{"compound": "orthorhombic AlAu", "space_group": "No. 62", "system": "point defect Ag_Au, x_Ag = 25%", "method": "rev-vdW-DF2", "remark": "doubtful: the cells may differ in a second way, such as a distortion that only some of them made, so their differences needn't come from the stated change", "density of states within about 0.4 eV of the Fermi level [states/eV per atom]": 0.236}
{"compound": "trigonal Cu₃Ag₄Co", "space_group": "No. 156", "method": "MN15-L", "density of states within about 0.4 eV of the Fermi level [states/eV per atom]": 0.391, "spin polarisation near the Fermi level [%]": -33.33, "largest spin moment on one atom [μB]": 2.169}
{"compound": "4H-Ag", "system": "point defect Zn_Ag (site 2 of 2), substitution level 1/36", "method": "HSE06", "remark": "doubtful", "substitution energy [eV]": -0.29}
{"compound": "V3Mo4", "space_group": "I4/mmm", "system": "(100) surface, 6.1 Å film", "method": "r²SCAN", "density of states within about 0.2 eV of the Fermi level [states/eV per atom]": 1.104}
{"compound": "triclinic Zn₃CdMg₂Te₆", "space_group": "No. 1", "system": "neutral point defect V_Zn (site 2 of 3), 24-atom supercell", "method": "HSE06", "calculated widest gap near the Fermi level [eV]": 1.713, "calculated gap between filled and empty levels [eV]": 0.000, "net spin moment of the cell [μB]": 2, "largest spin moment on one atom [μB]": 0.326}
{"compound": "BaSr2Ti3O9", "space_group": "P-3m1", "method": "r²SCAN", "lattice constant a [Å]": 5.577, "lattice constant c [Å]": 6.824}
{"compound": "monoclinic Bi₂GaInBa₂", "space_group": "No. 6", "method": "HSE06", "calculated band gap [eV]": 0.50}
{"compound": "trigonal Zn₂AgSr₃Ba₃", "space_group": "No. 157", "system": "point defect Hg_Zn, substitution level 1/6", "method": "PET-OMat-S (machine-learned potential)", "remark": "doubtful: it relaxed to a cell whose proportions differ from the given one's by over 8%", "substitution energy [eV]": -0.79}
{"compound": "Fe3Co2", "space_group": "I4/mmm", "system": "(001) surface, 7.0 Å film", "method": "BEEF-vdW", "work function [eV]": 4.19}
{"compound": "monoclinic Al₄PtRhCo", "space_group": "No. 12", "method": "r²SCAN", "density of states within about 0.4 eV of the Fermi level [states/eV per atom]": 0.328, "energy of mixing from Co2PtAl4 and Rh2PtAl4 in the R-3m structure [meV/atom]": 6.024}
{"compound": "trigonal NbTi₅C₂N₄", "space_group": "No. 156", "system": "neutral point defect V_C (site 1 of 2), 48-atom supercell", "method": "PBEsol", "density of states within about 0.4 eV of the Fermi level [states/eV per atom]": 0.360}
{"compound": "Pd2ZnIn", "space_group": "Fm-3m", "system": "(110) surface, 6.7 Å film", "method": "LDA", "work function [eV]": 4.90}
{"compound": "cubic IrVNbTi", "space_group": "No. 216", "system": "(1 1 0) face, d_slab = 13.1 Å", "method": "r²SCAN", "surface energy [J/m2]": 2.54}
{"compound": "monoclinic CrNbTe₅", "space_group": "No. 11", "system": "(1 0 0) face, d_slab = 8.8 Å", "method": "HISS", "magnetic moment [μB/atom]": 0.30}
{"compound": "BaAu2SnS4", "space_group": "I222", "system": "(010) surface, 3.8 Å film", "method": "HSE06", "surface energy [J/m2]": 0.13}
{"compound": "trigonal ordered In₀.₆₂₅Ga₀.₃₇₅As", "space_group": "No. 156", "system": "neutral point defect As_Ga, relative to the pure elements, supercell of 32 atoms", "method": "SevenNet-l3i5+D3(BJ) (machine-learned potential)", "formation energy [eV]": 1.31}
{"compound": "tetragonal Pd₃La₂Ca", "space_group": "No. 123", "system": "point defect Y_La, substitution level 1/8", "method": "HSE06", "substitution energy [eV]": -0.24}
{"compound": "orthorhombic Pt₁₃Co₃", "space_group": "No. 38", "method": "PBEsol+DMFT", "largest lasting moment of a d shell in the paramagnet [μB]": 1.772, "largest instantaneous moment of a d shell [μB]": 1.949}
{"compound": "tetragonal InFe₂Ti", "space_group": "No. 123", "method": "r²SCAN+SOC", "remark": "doubtful", "magnetic moment [μB/atom]": 0.82}
{"compound": "SrFeO6I", "space_group": "P312", "system": "(11-20) surface, 5.2 Å film", "method": "HSE06", "remark": "not the ground state", "surface energy [J/m2]": 1.20}
{"compound": "rhombohedral ordered Ag₃In₀.₅Al₀.₅", "space_group": "No. 148", "system": "point defect Pb_In, substitution level 1/4", "method": "r²SCAN", "density of states within about 0.4 eV of the Fermi level [states/eV per atom]": 0.271}
{"compound": "tetragonal TaHfGe", "space_group": "No. 139", "system": "point defect Zr_Hf, x_Zr = 25%", "method": "N12", "density of states within about 0.4 eV of the Fermi level [states/eV per atom]": 0.492}
{"compound": "Mg3Ga", "space_group": "P-6m2", "system": "neutral Mg interstitial, 48-atom cell, Mg-rich", "method": "MS0", "remark": "doubtful: it includes the strain energy of another functional's geometry", "formation energy [eV]": 0.01}
{"compound": "hexagonal Ni₂Mo", "space_group": "No. 191", "method": "PBEsol", "bulk modulus [GPa]": 262}
{"compound": "trigonal Ga₃Fe₂", "space_group": "No. 164", "system": "(0001) face, d_slab = 4.9 Å", "method": "PBEsol", "work function [eV]": 4.60}
{"compound": "monoclinic InTi₃N", "space_group": "No. 12", "method": "OFR2", "remark": "doubtful: it includes the strain energy of another functional's geometry", "formation energy [eV/atom]": -0.96}
{"compound": "monoclinic RuBa₂O₂Se₂", "space_group": "No. 12", "system": "(0 1 0) face, d_slab = 6.0 Å", "method": "r²SCAN", "magnetic moment [μB/atom]": 0.19}
{"compound": "BaMgPt2In", "space_group": "I-4m2", "system": "Ge substituting for In, 1 in 5", "method": "r²SCAN+SOC", "substitution energy [eV]": 0.10}
{"compound": "SrScPd2Al", "space_group": "I-4m2", "system": "(100) surface, 6.4 Å film", "method": "HSE12s+SOC", "work function [eV]": 3.52}
{"compound": "CuO2Br", "space_group": "R-3m", "system": "(11-20) surface, 9.4 Å film", "method": "HSE06", "calculated band gap [eV]": 0.00}
{"compound": "monoclinic ordered Cd₀.₂Hg₀.₈S", "space_group": "No. 8", "system": "(0 1 0) face, d_slab = 8.3 Å", "method": "HSEsol", "calculated smallest direct gap [eV]": 1.646}
{"compound": "monoclinic W₄Zn₃MgO₁₆", "space_group": "No. 3", "system": "point defect N_O (site 8 of 8), substitution level 1/32", "method": "r²SCAN+D3(BJ)-ATM", "net spin moment of the cell [μB]": 1, "largest spin moment on one atom [μB]": 0.625}